First-principles data

formula, symmetry, case, method, remark, result
Au3Zn8, C2/m, -, optPBE-vdW, doubtful: it includes the strain energy of another functional's geometry, formation energy -0.10 eV per atom
Mo2V3Nb2 (0001), R-3m, 18.7 Å thin film, SOGGA, doubtful: it includes the strain energy of another functional's geometry, surface energy per unit area 3.16 J m⁻²
Au4Cu4Sn, I4/m, -, PET-OMAD-S (machine-learned potential), doubtful: it relaxed to a cell whose proportions differ from the given one's by over 8%, second-order elastic constant C44 26.04 GPa; Voigt-Reuss-Hill Poisson ratio ν_VRH 0.432; longitudinal wave velocity of the polycrystalline aggregate 3.296 km s⁻¹; isotropic aggregate V_S 1.137 km s⁻¹; elastic Debye temperature θ_D 155.1 K
VTiNb2O8, Cmmm, -, DFT-HSE06, -, calculated bandgap 0.00 eV
Ru3Ti5 (110), P4/mmm, 6.5 Å thin film, r2SCAN+SOC, -, electronic DOS in a window of about ±0.2 eV centered on the Fermi energy 0.771 states/eV per atom
Al2Ti5N3, R-3m, "neutral aluminum-on-titanium antisite defect (site 2 of 3), 40-atom supercell", DFT-HSE06, -, electronic DOS in a window of about ±0.4 eV centered on the Fermi energy 0.348 states/eV per atom
PtRh2, P-3m1, "iridium dopant on a platinum site, 1 in every 9 substituted", r2SCAN+SOC, doubtful: it includes the strain energy of another functional's geometry, substitution energy 0.08 eV
Ga4InAs4Sb (100), Imm2, 4.1 Å thin film, DFT-HSE06, -, calculated minimum direct energy gap 1.642 eV
In2Co (010), Fddd, 7.0 Å thin film, DFT-HSE06, doubtful, E_vac − E_F 4.00 eV
cubic PdSe2 (001), -, 6.2 Å thin film, DFT-PBEsol, doubtful, electronic DOS in a window of about ±0.2 eV centered on the Fermi energy 0.283 states/eV per atom
Ta3Mo2, I4/mmm, -, DFT-r2SCAN, -, electronic DOS in a window of about ±0.4 eV centered on the Fermi energy 0.853 states/eV per atom
InAu2Th, -, "(110) surface slab, roughly 12 Å in thickness, outermost Au sites occupied by Pd", DFT-PBEsol, -, mean nearest-neighbour distance 2.904 angstrom; thickness d from the bottommost to the topmost atom 9.948 angstrom; distance from a substituent to the closest unsubstituted atom of the slab 2.775 angstrom
V5Si (010), Cmmm, 6.1 Å thin film, HSE12s, -, E_vac − E_F 4.77 eV
Y4Ag3Zn, P4/mmm, "(110) surface, 12.6 Å film", vdW-DF2, -, electronic DOS in a window of about ±0.2 eV centered on the Fermi energy 0.956 states/eV per atom
AlBa3O, Pm-3m, -, MACE-MPA-0 (machine-learned potential), -, longitudinal wave velocity of the polycrystalline aggregate 3.586 km s⁻¹; isotropic aggregate V_S 2.108 km s⁻¹; elastic Debye temperature θ_D 216.9 K
Al2Ga5P7, R3m, "neutral vacancy on the gallium sublattice (site 5 of 5), pure-element reservoirs, 42-atom supercell", DFT-PBEsol, -, formation enthalpy 4.34 eV
SrGeV2O8, P-3, "neutral germanium-on-vanadium antisite defect, pure-element reservoirs, 36-atom supercell", MS2, doubtful: it includes the strain energy of another functional's geometry, formation enthalpy 5.10 eV
LiLuS2, R-3m, -, DFT-HSE06, -, calculated width of the largest electronic gap close to E_F 2.982 eV; calculated electronic gap between occupied and empty levels 2.982 eV
In3Hf5 (110), P4/mmm, 6.5 Å thin film, DFT-r2SCAN, -, E_vac − E_F 3.98 eV
ZnKSb (11-20), P-6m2, 6.7 Å thin film, DFT-r2SCAN, -, ionization potential (IP) 3.87 eV
InAl, Pmma, -, DFT-PBEsol, -, electronic DOS in a window of about ±0.4 eV centered on the Fermi energy 0.445 states/eV per atom; ΔE_mix vs. P63/mmc Al and P63/mmc In 149.3 meV atom⁻¹
Sc2Se3, R-3c, -, DFT-r2SCAN, -, harmonic average of the effective mass of holes over crystal directions 0.339 m₀
PtLaGe3 (100), P2/m, 8.5 Å thin film, DFT-r2SCAN, -, mean nearest-neighbour distance 2.588 angstrom; geometric slab thickness excluding atomic radii 9.036 angstrom; min. internuclear distance 2.378 angstrom
CuPdHf (110), I4mm, 7.1 Å thin film, r2SCAN+SOC, doubtful: it includes the strain energy of another functional's geometry, surface energy per unit area 1.72 J m⁻²